Calculated properties

| crystal | functional | surface energy γ [J/m²] | chemical potential for surface clearing [eV] | average surface stress τ_avg [N/m] | separation from the nearest phase boundary [eV] |
|---|---|---|---|---|---|
| Ga in Si(001) (strain −1.5%, Δμ_Br = −0.55 eV) | r2SCAN | 0.918 | -1.05 | 0.00138 | 0.48 |